Formula  Symmetry  Functional  Result
KYIn2Cl6  R3  HSE06  calculated band gap 4.68 eV
SnGe$_{2}$Si$_{2}$  No. 8  PET-MAD-S 1.6 (machine-learned potential)  bulk modulus 67 GPa